First-principles data

Compound & Symmetry & Theory & DOS at E_F with SOC [per eV per atom] \\
\hline
trigonal Zn3Au2 & P-3m1 & r²SCAN & 0.30 \\
Pd7InSb2 & I4/mmm & r²SCAN & 0.29 \\
NiAu & P4/nmm & r²SCAN & 0.66 \\
Y2AuGa & Amm2 & r²SCAN & 0.59 \\